First-principles data

Q: What does r2SCAN+rVV10 give for the reaction Ge-Se + H2S → Ge-SH + H-Se of one molecule with one Ge-Se bond in non-crystalline GeSe2 (attack on the Ge of an GeSe2 unit at one 2.44 Å bond chosen for a low saddle point, leaving Se shared by 2 Ge with a bridging angle of 94°) (remark: not checked against measurements; a learned potential made the glass)?
A: The energy of the unreacted molecule adjacent to the bond vs. the isolated molecule and guest-free glass is -0.11 eV.

Q: What does LAK on r2SCAN geometries give for an O atom (bonded to 2 Ga and 2 Zn at 1.84 to 2.22 Å) in amorphous Ga-Zn oxide (Ga:Zn = 1:1) (defect-free, quenched sample 7) (remark: such values missed their lab check; a learned potential made the glass)?
A: The nuclear quadrupole coupling constant C_Q of ¹⁷O is -3.90 MHz.

Task: estimate the harmonic transition-state theory on optB88-vdW//rev-vdW-DF2 result for SiH3CH3* dissociation to SiH2CH3* + H* over I-precovered (5.9 nm⁻²), Si-terminated C54-TiSi2(111) (supercell area of 1.36 nm²) (remark: the same calculation in rev-vdW-DF2 missed its lab check on clean surfaces' barriers; the surface itself rearranges; the layer has a lower arrangement that the search missed; the layer rearranges into a higher form than its reference, and a lower one may exist).
Answer: log10 kb (s⁻¹ per site, unit coverages) at 300 °C 6.0

Q: What does PBEsol give for Mn diffusion along the (11-24)[1-100] symmetric tilt grain boundary in hcp Ru (remark: the same calculation in r2SCAN missed its lab check)?
A: The energy of the segregated solute minus that at its most stable site in bulk Ru is -0.10 eV.

Q: What does HSE06 + a hydrogenic model with r2SCAN's band mass give for Mg on Al's site in Ga7AlAs8 in F-43m (an ordered alloy) (remark: spin-orbit coupling matters here, and is left out; not checked against measurements)?
A: The (0/1-) level relative to the valence band maximum is 0.04 eV and the (0/1-) level's depth below the conduction band minimum is 1.45 eV.

Q: What does DD-PBE0 on HSE06 geometries give for a nearest-neighbor Cl(O)–H(i) pair in monoclinic zirconium(IV) oxide (charge +1, spin 1/2, on the O site with 3 Zr at a mean 2.09 Å, about C1 symmetry, nucleus: Zr with 7 O at 2.05 to 2.29 Å, 3.17 Å from the atom with the most spin) (remark: this charge is never the stable one)?
A: The net spin within the atom's Voronoi cell is 0.130 electrons.

Q: What does r2SCAN on r2SCAN+rVV10 geometries give for a T-phase (P42/nmc) HfO2 (101) film with 5 layers of metal ions and vacuum on both sides (top and bottom surfaces each with 3 HCl added per 45 Å², Miller indices of the 3.6 × 3.6 × 5.2 Å cell) (remark: not checked against measurements; the bare film is only metastable; it may have no barrier to the lower form; only metastable)?
A: The binding energy per adsorbed HCl relative to the pristine film (negative for favorable binding) is -1.240 eV.

Task: estimate the RPBE ΔSCF on r2SCAN+rVV10 geometries result for a Si atom (in C3H9Si; bonded to 3 C, and to 3 Re of the surface) of the adsorbed product of the step SiMe3(NMe2) → SiMe3* + NMe2* on pristine rhenium (0001) substrate (at a coverage of 0.95/nm²) (remark: not checked against measurements; the product may have lower forms).
Answer: core-level Si 2p3/2 binding-energy shift (relative to Si bonded to N and 3 C in gaseous SiMe3(NMe2), after adding the adsorbate-free surface's work function) -1.13 eV

Q: What does rev-vdW-DF2 give for CH3CCH2* dissociation to CH2CCH2* and H* on Mo/Si-terminated t-MoSi2(110) (remark: not checked against measurements)?
A: The reaction energy with each species adsorbed separately is 0.03 eV.

Task: estimate the LAK with a full core hole on r2SCAN geometries result for an O atom (neighbours Ga at 1.82 Å (which has 4 O), Zn at 1.90 Å (3 O), Zn at 1.95 Å (4 O); 3.13 Å from the defect) at an O vacancy (charge 0; the missing O was bonded to 3 Zn; nearest metals Zn at 1.6 Å, Zn at 1.7 Å, Zn at 2.1 Å, Zn at 3.0 Å and Zn at 3.0 Å) in amorphous oxide with a metal composition of In:Ga:Zn = 1:1:4 (remark: such values missed their lab check; a learned potential made the glass).
Answer: O K-edge XANES onset shift (same atom, with defect minus without) -0.37 eV and E_centroid(with defect) − E_centroid(without defect) for the same atom's O K-edge absorption 0.20 eV

Q: What does HISS give for Cu on Ti's site in anatase TiO2 in I41/amd (net spin 5 μB at charge +2 and 4 μB at charge +1) (remark: the same atoms are lower as another defect; a lower electronic state was found; a real capture probably passes through an excited state; the host also self-traps holes; such barriers missed their lab check, and real ones can be far lower)?
A: The classical hole capture barrier at charge +1 from the configuration coordinate diagram is 0.00 eV and the activation barrier for capture of a hole at charge +1, Marcus model is 0.00 eV.

Q: What does RPBE//rev-vdW-DF2 give for the reaction Ir(CH2CHCH2)* → Ir* + CH2CHCH2* on Si-terminated IrSi(011) (axes b < a < c) precovered with 15.3 Si per nm² (1.57 nm² cell) (remark: this method puts whole depositions too far uphill; the surface itself rearranges; an adsorbed state may be short-lived; the layer is metastable)?
A: The reaction energy with each species adsorbed separately is 0.44 eV.

Q: What does r2SCAN give for an O atom (bonded to 3 In and 1 Zn; 3.04 Å from the defect) at an O vacancy holding one H (charge +1; as H on metal; the missing O was bonded to 3 In; nearest metals In at 2.0 Å, In at 2.0 Å, In at 2.2 Å, Zn at 3.3 Å and In at 3.6 Å) in a-In-Zn-O (cation ratio In:Zn = 5:1) (remark: not checked against measurements; a learned potential made the glass; without the cell's charged background, about 0.2 eV higher per unit of positive charge; with the core hole its sign may differ)?
A: The initial-state O 1s core-level binding energy shift relative to the O average in the defect-free film is 0.46 eV and the initial-state O 1s core-level shift (CLS) from the same atom's binding energy in the pristine structure is 0.17 eV.

Task: estimate the PBE0-D3(BJ)/SMD//B3LYP-D4 with no outer waters and a literature proton hydration energy result for the aqueous equilibrium [Pb(C4H4O6)(H2O)] ⇌ [Pb(C4H3O6)(H2O)]⁻ + H⁺ (ligand, in any protonation state: L-tartrate) (remark: the same calculation in ωB97M-V/SMD missed its lab check; the method's mean absolute error on like measurements is 4.1 log units).
Answer: acid dissociation exponent at 25 °C 9.4

Q: What does HSE06 give for a Si dangling bond (backed by three Si, a centre of the Pb family) with added Cl near the interface of SiO2 on Si(110) (0.8 Å into the Si from interface 2) (remark: one site in one model; the site was built around H, so may be tight; a lower structure may be missing; not checked against measurements)?
A: The passivation energy relative to Cl2 molecules (negative if exothermic) with the Fermi level at Si midgap is -1.60 eV and the passivation energy with HCl, releasing 1/2 H2 (negative if exothermic, Fermi level at Si midgap) is -0.62 eV.

Task: estimate the r2SCAN+rVV10//rev-vdW-DF2 result for OH adsorbed on Rh(211) precovered with 1.7 acac per nm² (1.78 nm² cell, acac: acetylacetonate) (remark: the same calculation in rev-vdW-DF2 missed its lab check on clean surfaces; the slab's lower magnetic state isn't used; the clean surface's cell may differ in width).
Answer: change in E_ads with respect to the pristine surface (positive = less strongly bound) 0.02 eV

Q: What does PBEsol on r2SCAN geometries give for Re migration by the interstitial mechanism in V2N in P-31m (remark: not checked against measurements)?
A: The activation energy for migration within the (001) plane is 1.65 eV, the upper bound on the 3D migration barrier is 2.27 eV and the highest saddle-point energy along the Re diffusion path relative to bulk Re is 7.85 eV.

Q: What does r2SCAN+rVV10 give for a short-circuited Co(0001)/wurtzite ZnO(0001)/Co(0001) capacitor (8 cation planes thick, hcp Co strained to fit the film, abrupt single-domain model, planes counted from the interface that the polarization points away from) (remark: not checked against measurements; an electrode reconstructed)?
A: The average atoms-in-molecules (AIM) charge per cation in cation layer 7 is 1.26 e and the average atoms-in-molecules (AIM) charge per cation in cation layer 8 is 1.01 e.

Q: What does DD-PBE0 + transition-state theory with r2SCAN prefactors give for H at an interstitial site in amorphous In-Ga-Zn oxide (In:Ga:Zn = 1:2:1 at. ratio) (sample #8, 171 atoms) (remark: a learned potential made the glass; the activation energy is too high, to judge by measurements)?
A: The log₁₀ D_eff (cm² s⁻¹) at 100 °C, accounting for trapping in charge state -1, with the Fermi level at the conduction-band minimum is -28.6, the log₁₀ D_eff (cm² s⁻¹) at 200 °C, accounting for trapping in charge state -1, with the Fermi level at the conduction-band minimum is -22.8, the log₁₀ D_eff (cm² s⁻¹) at 300 °C, accounting for trapping in charge state -1, with the Fermi level at the conduction-band minimum is -19.1 and the log₁₀ D_eff (cm² s⁻¹) at 400 °C, accounting for trapping in charge state -1, with the Fermi level at the conduction-band minimum is -16.4.

Q: What does r2SCAN + T-matrix give for Al(C) in 4H-carborundum (4H, h-site C, charge +4, 1 unpaired electron, Al relaxed away from the site, interstitial-plus-vacancy-like) (remark: not checked against measurements; the defect's scattering is probably a little low; a charged defect's resonance can depend on the cell's size; leaves out scattering by the defect's spin or reorientation; rough, as its electronic state depends on the k-points)?
A: The first (lowest) phonon-scattering resonance frequency, from phase shifts, whether sharp or broad is 5.0 THz.

Q: What does PBEsol on HSE06 geometries give for a nearest-neighbor Ag(Zn)–Mg(Zn) pair in B4 zinc monoxide (charge +1, spin 1, about C1 symmetry, nucleus: O with 1 Mg at 1.93 Å, 2 Zn at 1.98 to 2.00 Å and 1 Ag at 2.09 Å, 2.09 Å from the atom with the most spin)?
A: The ¹⁷O A_iso is -4.73 MHz, the ¹⁷O dipolar hyperfine coupling T (A∥ = a_iso + 2T) is -8.39 MHz and the net spin within the atom's Voronoi cell is 0.150 electrons.

Task: estimate the PBE0-D3(BJ) on r2SCAN+rVV10 geometries result for one triplet O2 molecule in non-crystalline TiSi2O6 (at one cell's bottleneck, in a ring of 3 Ti, 4 Si and 7 O atoms, centred 1.98 Å from the nearest atom of the undisturbed glass, closest contact O to O 2.39 Å) (remark: not checked against measurements; a learned potential made the glass; the search can miss sites where the gas takes an electron or reacts).
Answer: activation energy for permeation, from the gas phase to the top of the easiest path through the glass 0.69 eV and activation energy for diffusion, from the most stable site to the top of the easiest path through the glass 0.95 eV

Q: What does r2SCAN give for a free-standing 1.17 nm thick (110) film of Nb in Im-3m (5 atomic layers, with 6.4 O atoms/nm² adsorbed in an ordered layer on the top face, 300 K, current along [1-1-1], by projection on atomic spheres)?
A: The relative contribution of adsorbed oxygen to the ballistic conductance is 1.3 %, the layer-resolved ballistic conductance fraction (layer 1 from the top) is 17.5 %, the layer-resolved ballistic conductance fraction (layer 2 from the top) is 18.6 %, the layer-resolved ballistic conductance fraction (layer 3 from the top) is 21.6 %, the layer-resolved ballistic conductance fraction (layer 4 from the top) is 18.4 % and the layer-resolved ballistic conductance fraction (layer 5 from the top) is 22.7 %.

Task: estimate the PBEsol on r2SCAN geometries result for an extra Pb atom in hydrogenated amorphous silicon nitride (SiN:H) with 20% H (charge 0, mean over cells) (remark: not checked against measurements; the glass is a bond-switching model; a saddle is unconfirmed; the guest binds to a flaw of the glass in some cells; a lower path may be missing).
Answer: overall barrier to travel 10 Å from the most stable position 2.97 eV

Q: What does optB88-vdW//rev-vdW-DF2 give for RhCl2 adsorbed on Al/Rh-terminated RhAl(110) precovered with 6.9 Al(CH3) per nm² (1.01 nm² cell) (remark: the same calculation in rev-vdW-DF2 missed its lab check on clean surfaces; an adsorbed state may be short-lived; only a state on top of the layer, and a chemisorbed one may have been missed)?
A: The formation energy E_f with respect to solid rhodium and gaseous HCl and H2 is 1.93 eV.

Task: estimate the r2SCAN+rVV10//rev-vdW-DF2 result for the reaction CH2CNCH* → CH2CN* + CH* on Co/Si-terminated CoSi2(110) (remark: the same calculation in rev-vdW-DF2 missed its lab check).
Answer: activation barrier relative to the adsorbed reactant 1.26 eV

Task: estimate the harmonic transition-state theory on RPBE//rev-vdW-DF2 result for the reaction cyclo[C(CHCH2)CHCHCHCH]* → cyclo[C(CCH2)CHCHCHCH]* + H* on Ni-terminated δ-Ni2Si(100) (axes b < a < c) precovered with 15.3 Si per nm² (1.05 nm² cell) (remark: the surface itself rearranges; the barrier may be too high, as the path starts above the reactants' lowest state).
Answer: log10 kb (s⁻¹ per site, unit coverages) at 300 °C 2.8

Task: estimate the PBEsol ΔSCF on r2SCAN+rVV10 geometries result for a surface O atom (bonded to Si, and to In of the adsorbate; 0.4 Å below the adsorbate-free surface's top heavy atom) beside the adsorbed product of the step O-InCl2* + Sb(SiMe3)3 → O-InCl(Sb(SiMe3)2)* + SiMe3Cl (earlier: InCl3 monomer binds at O-H and loses Cl as HCl) on (101)-oriented α-cristobalite SiO2 with a single-silanol surface concentration of 4.9 × 10¹⁴ cm⁻² (at a coverage of 0.61/nm²) (remark: its lab check passed, but had no case like this; the product may have lower forms; less sure, as electrons probably drifted into a level that the hole pulls down).
Answer: BE(O 1s) relative to E_vac of the surface prior to adsorption (single-line experimental calibration) 536.09 eV and O 1s relative binding energy (substrate line set to zero) -1.86 eV

Q: What does r2SCAN+rVV10//rev-vdW-DF2 give for the splitting of adsorbed Si3H8 into adsorbed SiH3SiHSiH3 and one hydrogen adatom on Si-terminated Mo3Si(110) with silicon predeposited at an areal density of 8.9 atoms/nm² (supercell area of 1.35 nm²) (remark: the same calculation in rev-vdW-DF2 missed its lab check on clean surfaces' barriers; the barrier may be too low, as DFT didn't follow the whole path; it binds differently on the clean surface)?
A: The ΔΔE_TS (covered − clean, each vs. gas phase) is 1.61 eV.

Task: estimate the optB86b-vdW on r2SCAN geometries result for Hf impurity in N3 Nb4 in I4/mmm, #139 (rich limits from the elemental reference phases or the onset of spontaneous vacancy formation, neglecting secondary compound phases) (remark: the same calculation in r2SCAN missed its lab check).
Answer: equilibrium activation energy Q for diffusion via Nb vacancies in the Nb-rich limit, measured from its lowest-energy site 5.81 eV and Q (V_Nb mechanism, equilibrium, N-rich, from the most stable site) 3.79 eV

Q: What does B3LYP-D4/C-PCM with 12 explicit outer waters give for aqueous [Zr(C5H7O2)2(OH)2] (octahedral, singlet, ligand bound by 4 carbonyl O; ligand, in any protonation state: acetylacetonate)?
A: The average of the Zr–O(C=O) bond lengths is 2.169 Å, the mean Zr–O(hydroxido) bond length is 2.001 Å, the hydrogen-bond number NHB (donor: solute, acceptor: outer waters) is 2 and the total number of HBs accepted from the outer solvating waters is 6.

Task: estimate the PBE0-D3(BJ)//ωB97X-D3(BJ) result for the gas-phase reaction Ru(dmpd)2 + Si(NH2)4 → Ru(dmpd)(NH2) + Si(NH2)3(CH(C(CH2)(CH3))2) (second reactant: a molecular model of an amino group; surface modeled: silicon nitride; dmpd: 2,4-dimethylpentadienyl) (remark: not checked against measurements; the saddle lies below the separated products; another of the model's groups binds in the highest saddle, which may lie too low; a lower saddle may exist).
Answer: activation enthalpy at 298 K relative to the separated reactants on the singlet surface 176.2 kJ mol⁻¹